Within r2SCAN+rVV10, a neutral Fe vacancy in NbFeB4 [P6/mmm] (24-atom cell, from the pure elements) is found to have an E<sub>f</sub> of -0.6 eV.

Within WC, HfTiAsP [P-6m2] is found to have a density of states within about 0.4 eV of the Fermi energy of 0.350 states/eV per atom.

Within DFT-r2SCAN, ZnVAlO4 [Imma] is found to have a length of lattice vector a of 5.718 angstrom, a b of 5.827 angstrom and a cell length c of 8.433 angstrom.

LaScNiS<sub>3</sub> [P2<sub>1</sub>/m] was studied in PET-OMat-S (machine-learned potential), where its ΔH<sub>f</sub> equals -1.7 eV/atom.

Within DFT-PBEsol, the (100) surface of WPt2Ni2 [C2/m] (9.0 Å film) is found to have a theoretical E<sub>gap</sub> of 0.0 eV.

A neutral S vacancy (4-fold site) in a sheet of Sn<sub>2</sub>S<sub>3</sub> (30-atom supercell) was studied in DFT-HSE06, where its conduction band minimum below the vacuum level equals 4.5 eV.

Within DFT-PBEsol, Ti substituting for Ta (next to 12 Pd) in Ta3Pd7Au2 [I4/mmm] (1 in 6) is found to have a density of states within about 0.4 eV of the Fermi energy of 0.461 states/eV per atom.

Fe<sub>9</sub>Ge [C2/m] was studied in MACE-MPA-0 (machine-learned potential), where its ΔH<sub>f</sub> equals 0.0 eV/atom.